Computed values

Crystal	Symmetry	Theory	Remark	Energy of mixing from CaAu2GeS2Se2 and CaAg2GeS2Se2 in the C2 structure [meV/atom]
CaAgAuGeS2Se2	C2	HSE06 hybrid DFT	doubtful: the cell and its end members may not have kept one structure	3.950